Computed values

- clean Si(111)-2×2 with adatoms, band of the symmetric Si-H stretch of SiH2 bonded to C and Si (one mode per cell) at the reacting site after the step SiH3CH3(g) → SiH2CH3* + H* (at an adatom and the nearest rest atom (bare Si and bare Si)), 1.5 nm² surface cell: PBEsol (remark: not checked against measurements; the product may have lower forms; rough, from few k-points) per-cell infrared absorption intensity summed over x and y in the surface plane 78 km/mol